Computed values

When stannite CZSiS is calculated with r²SCAN (remark: signs depend on the cell's orientation), the second-harmonic generation coefficient d14 is -1.70 pm/V. We ran r2SCAN+rVV10 on Cs12PaO7 [R-3, No. 148] and found that its formation enthalpy is -1.63 eV/atom. When a disordered solid solution of Rh0.062Ge0.938Se [Pnma, No. 62] is calculated with r2SCAN+rVV10 (remark: The cell didn't keep the structure that is given, since its layers have bonded to each other (one Rh-Se contact between them has closed from 3.36 to 2.47 Å), so its values are those of a distorted form), the mean Ge–Se bond distance in the given structure is 2.55 Å and the mean Rh–Se bond distance in the given structure is 2.59 Å. We ran r2SCAN+U on LiHgPu2O8 [Cmmm] and found that its principal component of the electric field gradient at the mercury site is -54.1 ×10²¹ V/m² and its electric field gradient asymmetry η at the mercury nucleus is 0.17. When NiRh4 [Immm, No. 71] is calculated with r2SCAN with spin–orbit coupling, the orbital moment per Ni atom (M ∥ a) is 0.053 Bohr magnetons. We ran r2SCAN with spin–orbit coupling on C5H9GdN2O8 [C222_1, No. 20] and found that its MCA constant is 0.055 MJ/m³ and its magneto-crystalline anisotropy energy E_MCA is 0.090 meV per magnetic atom. We ran r2SCAN with HSE06 band edges on a copper dopant on a magnesium site (Cu_Mg) in rocksalt magnesium monosulfide [Fm-3m, No. 225] (in the growth that favours it most) and found that its defect formation energy of the +1 charge state for E_F at the valence band edge is 0.35 eV. We ran r2SCAN+rVV10 and r2SCAN on Sr2Ca2Sb2S [I4/mmm] and found that its m* (hole polaron) is 0.84 m_e. We ran r²SCAN on Sr2Au4In2Ga [I4/mmm, No. 139] and found that its principal component of the electric field gradient at the gold site is -22.3 ×10²¹ V/m², its electric field gradient asymmetry η at the gold nucleus is 0.37, its magnitude of the Au quadrupole coupling constant is 295 MHz and its maximum gold nuclear quadrupole resonance (NQR) frequency is 151 MHz. When Al(111) on MoO2(100) (tugarinovite structure) is calculated with r2SCAN+rVV10 (remark: this method failed its lab check), the contact angle θ is 54 °. We ran r2SCAN+rVV10 and r2SCAN on Ag2In2TeSe3 [C2, No. 5] and found that its m* (hole polaron) is 0.30 m_e. We ran r2SCAN+U shifted to the HSE06 gap on CeMoF6 [P312, No. 149] and found that its refractive index n (λ → ∞) is 1.50, its optical permittivity ε_opt is 2.24, its real refractive index (589 nm) is 1.51, its long-wavelength birefringence is 0.024, its birefringence (λ = 589 nm) is 0.025 and its Abbe coefficient is 80. When the 193Ir nuclear gamma resonance (NGR) spectrum of La2CuIrO6 [C2/m, No. 12] is calculated with r²SCAN, the quadrupole splitting (QS) at the Ir site is -4.11 mm/s, the principal component of the electric field gradient at the iridium site is -26.5 ×10²¹ V/m² and the electric field gradient asymmetry η at the iridium nucleus is 0.15. We ran r2SCAN+rVV10 on NaAuTe2 [P2_1/c, No. 14] and found that its principal component of the electric field gradient at the gold site is 25.5 ×10²¹ V/m² and its electric field gradient asymmetry η at the gold nucleus is 0.17. When the 197Au nuclear gamma resonance (NGR) spectrum of AuAsTe4 [C2/m, No. 12] is calculated with r2SCAN+rVV10, the quadrupole splitting (QS) at the Au site is 0.23 mm/s, the principal component of the electric field gradient at the gold site is 2.17 ×10²¹ V/m² and the electric field gradient asymmetry η at the gold nucleus is 0.25. When K2MgSnTe4 [I-42m, No. 121] is calculated with r2SCAN+rVV10, the K root mean square displacement (1D RMSD) at 0 K is 0.068 Å, the Mg root mean square displacement (1D RMSD) at 0 K is 0.065 Å, the Sn root mean square displacement (1D RMSD) at 0 K is 0.041 Å and the Te root mean square displacement (1D RMSD) at 0 K is 0.044 Å. When an antimony dopant on a germanium site (Sb_Ge) in stannite copper cadmium germanium selenide [I-42m, No. 121] is calculated with HSE, the (0/+1) level relative to the valence band maximum is 0.71 eV and the (0/+1) level's depth below the conduction band minimum is 0.14 eV. We ran r²SCAN on the 193Ir nuclear gamma resonance (NGR) spectrum of V4CoIr4 [I4/mmm, No. 139] and found that its quadrupole splitting (QS) at the Ir site is 0.64 mm/s, its principal component of the electric field gradient at the iridium site is 4.10 ×10²¹ V/m² and its electric field gradient asymmetry η at the iridium nucleus is 0.24. We ran r2SCAN with spin–orbit coupling on Y2MnPd9 [P4/mmm, No. 123] and found that its orbital contribution to the Y magnetic moment with spins oriented along the c axis is 0.002 Bohr magnetons, its orbital contribution to the Mn magnetic moment with spins oriented along the c axis is 0.014 Bohr magnetons, its μ_orb of Y (spins ∥ [110]) is 0.002 Bohr magnetons and its μ_orb of Mn (spins ∥ [110]) is 0.013 Bohr magnetons. When monolayer BiOI on W(100) is calculated with r2SCAN+rVV10 with HSE06 band edges (remark: the sheet didn't stay whole; this method failed a lab check: a barrier's change between two contacts, against spectra), the electron Schottky barrier is -0.773 eV. When the hexagonal SrAgP (0001)/cubic Xe (111) interface is calculated with r2SCAN+rVV10, the interface dipole is 0.92 eV. We ran r²SCAN on Sr2LaNbO6 [P2_1/c, No. 14] and found that its electron polaron mass is 2.1 m_e. When AuGaTe2 [Ibam, No. 72] is calculated with r2SCAN+rVV10, the principal component of the electric field gradient at the gold site is -41.1 ×10²¹ V/m², the electric field gradient asymmetry η at the gold nucleus is 0.01, the magnitude of the Au quadrupole coupling constant is 543 MHz and the maximum gold nuclear quadrupole resonance (NQR) frequency is 272 MHz. When Sr3LaMn2Ti2O12 [R-3m] is calculated with r2SCAN with spin–orbit coupling, the m_orb(Mn) for M ∥ [0.50 1 −0.13] is -0.018 Bohr magnetons and the orbital moment per Mn atom (M ∥ a) is -0.009 Bohr magnetons.